Calculated properties

(1 1 1) AlCoFe₂ surface (F-43m, cubic) by r2SCAN -> surface energy 2.44 J/m²
V3N2 (Pmn21), (011) surface by r2SCAN -> surface energy 2.51 J/m²
(11-21) Co₆ZrGe₆ surface (P6/mmm, hexagonal), no spin by r2SCAN -> surface energy 1.86 J/m²
MgSiAsP (I212121), (012) surface by r2SCAN -> surface energy 0.82 J/m²
Ga2SiTe (I-42d), (102) surface by r2SCAN -> surface energy 0.72 J/m²
(2 2 1) γ′-Co₃Ti surface by r2SCAN -> surface energy 2.65 J/m²
(1 1 0) PbNi₆La₁₂ surface (Im-3, cubic), no spin by r2SCAN -> surface energy 0.84 J/m²
rhombohedral BiFeO3 (R3c), (01-12) surface by r²SCAN+U -> surface energy 0.72 J/m²
D019 Co3Pt (P63/mmc), (0001) surface by r2SCAN -> surface energy 2.10 J/m²
Pd4InSi (Pnma), (100) surface by PBEsol -> surface energy 1.53 J/m²
(0001) CaCu5-type Ni₅Th surface by r2SCAN -> surface energy 2.16 J/m²
(1 1 -1) Zn₂Li₃SbO₆ surface (C2/m, monoclinic) by r2SCAN -> surface energy 0.90 J/m²
(1 0 -1) ordered AuBr₀.₅Cl₁.₅ surface (P-1, triclinic) by r²SCAN+rVV10 -> surface energy 0.21 J/m²
(1 1 1) UNiBa₂O₆ surface (Fm-3m, cubic) by r²SCAN+U (remark: may be polar) -> surface energy 1.40 J/m²
(0 1 -1) MoZr₂O₆ surface (C2/m, monoclinic) by r2SCAN -> surface energy 0.84 J/m²
Mn3As (Cmcm), (010) surface by r2SCAN -> surface energy 0.88 J/m²
(1 1 1) L12 Ni₃Ge surface by r2SCAN -> surface energy 1.81 J/m²
(1 0 0) Al₉Co₃Y₂ surface (Cmcm, orthorhombic), no spin by r2SCAN -> surface energy 1.76 J/m²
LaMg2H7 (P41212), (100) surface by r2SCAN -> surface energy 0.61 J/m²
Sr3ZnSb2O9 (P-3m1), (10-11) surface by r2SCAN -> surface energy 1.13 J/m²
(1 1 0) In₂TeS₂ surface (I4₁md, tetragonal) by r²SCAN+rVV10 -> surface energy 0.49 J/m²
(1 1 0) fluorite-type MnF₂ surface by r²SCAN+U (remark: perhaps lowered by a distortion) -> surface energy 0.62 J/m²
TiTaSi (Fmmm), (111) surface by r2SCAN -> surface energy 2.42 J/m²
SrMn2F6 (Pnma), (010) surface by r²SCAN+U -> surface energy 0.65 J/m²